DFT results

| Compound | Theory | Remark | Result |
|---|---|---|---|
| gas-phase reaction [InH2(NEt2)]2 → 2 InH2(NEt2) | r2SCAN-D4//PBE0-D3(BJ) | not checked against measurements | dissociation enthalpy at 298 K 199.0 kJ mol⁻¹ |
| gas-phase reaction [Cd(OiPr)2]2 → 2 Cd(OiPr)2 | r2SCAN-D4//PBE0-D3(BJ) | not checked against measurements | dissociation enthalpy at 298 K 148.9 kJ mol⁻¹ |
| the gas-phase reaction [Ga(OH)3]2 → 2 Ga(OH)3 | PBE0-D3(BJ) | not checked against measurements | dissociation enthalpy at 298 K 173.2 kJ mol⁻¹; reaction entropy at a temperature of 298 K and a pressure of 1 bar 158 J/(mol K) |
| the gas-phase reaction [ZnEt2]2 → 2 ZnEt2 | CCSD(T)//PBE0-D3(BJ) | not checked against measurements; the dimer is a loose pair | dissociation enthalpy at 298 K 30.6 kJ mol⁻¹ |